At the r2SCAN+D3(BJ) level, a neutral platinum vacancy defect (site 2 of 5) in trigonal Pt5SSe8Te (P3m1, no. 156) (cell size N_atoms = 45) shows a mean outward shift of the defect site's first shell of neighbours of 0.073 Å and a largest shift of a host atom of 0.316 Å.
According to DFT-r2SCAN, a neutral lanthanum vacancy defect (next to 4 La and 12 Pd) in monoclinic La3Pd8Cu (Cm, no. 8) (cell size N_atoms = 36) has a mean outward shift of the defect site's first shell of neighbours of -0.062 Å and a largest shift of a host atom of 0.731 Å.
According to DFT-PBEsol, a neutral Fr vacancy in FrAgS (Cmcm) (24-atom cell) has a mean outward shift of the defect site's first shell of neighbours of -0.054 Å and a largest shift of a host atom of 0.517 Å.
According to DFT-HSE06, a neutral gallium vacancy defect in orthorhombic Sc2GaAl2N5 (Imm2, no. 44) (cell size N_atoms = 50) has a mean outward shift of the defect site's first shell of neighbours of 0.295 Å and a largest shift of a host atom of 0.311 Å.
At the DFT-r2SCAN level, a neutral Ta vacancy (next to 12 Fe, 3 Mg and 1 Ta) in MgTa3Fe8 (P3m1) (36-atom cell) shows a mean outward shift of the defect site's first shell of neighbours of -0.004 Å and a largest shift of a host atom of 0.167 Å.
At the DFT-r2SCAN level, a neutral Ge vacancy in Co3GaGe2 (P6/mmm) (36-atom cell) shows a mean outward shift of the defect site's first shell of neighbours of -0.082 Å and a largest shift of a host atom of 0.091 Å.
According to DFT-HSE06, a neutral Ga vacancy (site 2 of 2) in BaGa4O7 (C2/c) (24-atom cell) has a mean outward shift of the defect site's first shell of neighbours of 0.153 Å and a largest shift of a host atom of 0.428 Å.
According to DFT-r2SCAN, a neutral magnesium vacancy defect (site 1 of 3) in hexagonal Mg7Sb (P-6m2, no. 187) (cell size N_atoms = 48) has a mean outward shift of the defect site's first shell of neighbours of -0.021 Å and a largest shift of a host atom of 0.091 Å.
According to DFT-r2SCAN, a neutral Ga vacancy in CaYIr2Ga (C2) (35-atom cell) has a mean outward shift of the defect site's first shell of neighbours of 0.194 Å and a largest shift of a host atom of 0.202 Å.
At the DFT-r2SCAN level, a neutral W vacancy (next to 4 Ti and 4 W) in TiTaW2 (P-3m1) (36-atom cell) shows a mean outward shift of the defect site's first shell of neighbours of -0.056 Å and a largest shift of a host atom of 0.125 Å.
According to DFT-r2SCAN, a neutral chlorine vacancy defect in orthorhombic CsClF2 (Pnnm, no. 58) (cell size N_atoms = 32) has a mean outward shift of the defect site's first shell of neighbours of 0.644 Å and a largest shift of a host atom of 0.645 Å.
According to DFT-r2SCAN, neutral indium on the aluminum site (3-fold site) in monoclinic In4Al2N5As (Cm, no. 8) (cell size N_atoms = 36) has a mean outward shift of the defect site's first shell of neighbours of 0.213 Å and a largest shift of a host atom of 0.227 Å.
According to DFT-r2SCAN, a neutral cobalt vacancy defect (next to 12 Co) in tetragonal Co4Cu (I4/mmm, no. 139) (cell size N_atoms = 25) has a mean outward shift of the defect site's first shell of neighbours of -0.036 Å and a largest shift of a host atom of 0.063 Å.
At the DFT-r2SCAN level, neutral sulfur on the selenium site (site 3 of 3) in trigonal MgZn7S5Se3 (P3m1, no. 156) (cell size N_atoms = 48) shows a mean outward shift of the defect site's first shell of neighbours of -0.088 Å and a largest shift of a host atom of 0.092 Å.
At the DFT-r2SCAN level, neutral platinum on the aluminum site (11-fold site) in trigonal Pt2Al3 (P-3m1, no. 164) (cell size N_atoms = 45) shows a mean outward shift of the defect site's first shell of neighbours of -0.003 Å and a largest shift of a host atom of 0.240 Å.
According to DFT-r2SCAN, a neutral arsenic vacancy defect in orthorhombic InGaNAs (Pmm2, no. 25) (cell size N_atoms = 32) has a mean outward shift of the defect site's first shell of neighbours of -0.280 Å and a largest shift of a host atom of 0.540 Å.
At the DFT-r2SCAN level, a neutral chlorine vacancy defect in tetragonal Cs2BrClF2 (I4mm, no. 107) (cell size N_atoms = 30) shows a mean outward shift of the defect site's first shell of neighbours of -0.030 Å and a largest shift of a host atom of 0.091 Å.
At the DFT-r2SCAN level, a neutral La vacancy (14-fold site) in La5Co2Ge (Fmmm) (32-atom cell) shows a mean outward shift of the defect site's first shell of neighbours of -0.059 Å and a largest shift of a host atom of 0.906 Å.
At the DFT-r2SCAN level, a neutral Te-on-Zn antisite (next to 1 Se and 3 Te) in Cd3Zn3SeTe5 (P3m1) (36-atom cell) shows a mean outward shift of the defect site's first shell of neighbours of 0.319 Å and a largest shift of a host atom of 0.499 Å.
According to DFT-r2SCAN, a neutral Se vacancy (site 2 of 2) in YScSe2 (R3m) (28-atom cell) has a mean outward shift of the defect site's first shell of neighbours of 0.015 Å and a largest shift of a host atom of 0.036 Å.
According to DFT-r2SCAN, a neutral nitrogen vacancy defect (next to 3 Hf, 1 Nb and 2 Zr) in tetragonal Hf2ZrNbN4 (I-4m2, no. 119) (cell size N_atoms = 32) has a mean outward shift of the defect site's first shell of neighbours of -0.004 Å and a largest shift of a host atom of 0.085 Å.
According to DFT-PBEsol, neutral nickel on the cobalt site in tetragonal SrCoNiP2 (I-4m2, no. 119) (cell size N_atoms = 25) has a mean outward shift of the defect site's first shell of neighbours of 0.026 Å and a largest shift of a host atom of 0.027 Å.
According to DFT-r2SCAN, a neutral nitrogen vacancy defect (next to 5 Ti and 1 V) in orthorhombic ZrTi6VN4 (Amm2, no. 38) (cell size N_atoms = 24) has a mean outward shift of the defect site's first shell of neighbours of 0.017 Å and a largest shift of a host atom of 0.039 Å.
At the DFT-PBEsol level, a neutral Sb vacancy (8-fold site) in CuZr2Sb3 (P-4m2) (24-atom cell) shows a mean outward shift of the defect site's first shell of neighbours of -0.012 Å and a largest shift of a host atom of 0.059 Å.
According to DFT-r2SCAN, a neutral nickel vacancy defect in tetragonal Zr4NiSn (P4/mcc, no. 124) (cell size N_atoms = 24) has a mean outward shift of the defect site's first shell of neighbours of 0.027 Å and a largest shift of a host atom of 0.220 Å.
At the DFT-r2SCAN level, a neutral oxygen vacancy defect (site 5 of 6) in triclinic LiZnBO3 (P-1, no. 2) (cell size N_atoms = 48) shows a mean outward shift of the defect site's first shell of neighbours of -0.121 Å and a largest shift of a host atom of 0.518 Å.
At the DFT-r2SCAN level, neutral zinc on the tellurium site (site 3 of 3) in rhombohedral MgZn3SeTe3 (R3m, no. 160) (cell size N_atoms = 32) shows a mean outward shift of the defect site's first shell of neighbours of -0.040 Å and a largest shift of a host atom of 0.098 Å.
According to DFT-r2SCAN, a neutral strontium vacancy defect in tetragonal Sr2PdNi3Sn4 (P-4m2, no. 115) (cell size N_atoms = 30) has a mean outward shift of the defect site's first shell of neighbours of -0.033 Å and a largest shift of a host atom of 0.174 Å.
According to DFT-r2SCAN, a neutral copper vacancy defect (next to 6 Cu and 6 Pt) in orthorhombic Pt7Cu5 (Pmm2, no. 25) (cell size N_atoms = 36) has a mean outward shift of the defect site's first shell of neighbours of -0.019 Å and a largest shift of a host atom of 0.029 Å.
According to DFT-r2SCAN, a neutral tungsten vacancy defect in tetragonal Ti2WCo (P4/mmm, no. 123) (cell size N_atoms = 32) has a mean outward shift of the defect site's first shell of neighbours of -0.083 Å and a largest shift of a host atom of 0.084 Å.
According to DFT-r2SCAN, a neutral aluminum vacancy defect in tetragonal Ag5Al (P4/mmm, no. 123) (cell size N_atoms = 24) has a mean outward shift of the defect site's first shell of neighbours of -0.035 Å and a largest shift of a host atom of 0.059 Å.
According to DFT-r2SCAN, neutral titanium on the aluminum site in orthorhombic ScTiCu4Al2 (Fddd, no. 70) (cell size N_atoms = 32) has a mean outward shift of the defect site's first shell of neighbours of 0.011 Å and a largest shift of a host atom of 0.036 Å.